First-principles data

With MACE-MPA-0 (machine-learned potential), we obtain for P3 Si1 Ta2 (space group P-4m2) a bulk modulus of 160 GPa.
Calculations on Co2 Ru1 Ta1 (space group P4/mmm) with DFT (r2SCAN) yield a D_calc of 13.10 g cm⁻³, a mean distance to the closest neighbouring atom of 2.616 Å, a Co–neighbour distance averaged over the 12 closest atoms of 2.617 Å and a Ru–neighbour distance averaged over the 12 closest atoms of 2.617 Å.
Calculations on Al3 As1 B1 P3 (space group Pmm2) with DFT (r2SCAN) yield an E_f of -0.48 eV per atom.
Calculations on YCuOSe (space group P4/nmm) with DFT (LDA) yield a mh* (harmonic average over directions) of 0.509 m_0.
With rev-vdW-DF2, we obtain for Cu1 Mo1 Ti2 (space group P4/mmm) (in the unit cell of Ti2MoAl) a density of states within about 0.2 eV of the Fermi energy of 0.989 states/eV per atom and an average vF of 3.110 10⁵ m/s.
With vdW-DF3-opt1, we obtain for In2 S1 Se2 (space group Cm) a computed band gap Eg of 0.63 eV.
With DFT (PBEsol), we obtain for Mg1 Mn1 Pt2 (space group Pmmm) (under uniaxial strain of +2.25% in the [110] direction) a computed band gap Eg of 0.00 eV.
With BEEF-vdW, we obtain for Co3 Cu8 Ni1 (space group P-3m1) a net spin moment of 0.42 μB per atom.
With DFT (LDA), we obtain for Cu2 Ga1 Ir1 (space group P4/mmm) (remark: doubtful: differences from other cells or methods may come from unequal k-meshes, smearings or other settings) a minimum optical phonon frequency ω_min at the Γ point (imaginary modes negative) of 131.2 cm⁻¹.
With DFT (LDA), we obtain for Mn6InGaC2 (space group Fm-3m) a density of states within about 0.4 eV of the Fermi energy of 1.090 states/eV per atom, an electron spin polarization in an energy window around EF of -33.29 % and a highest spin magnetic moment among all atomic sites of 2.046 Bohr magnetons.
Calculations on WB2 (space group R-3m) with r2SCAN+rVV10 yield a density of states within about 0.2 eV of the Fermi energy of 0.118 states/eV per atom.
With DFT (PBEsol), we obtain for Rb4 S1 Se1 (space group P4/mmm) an εs of 6.3.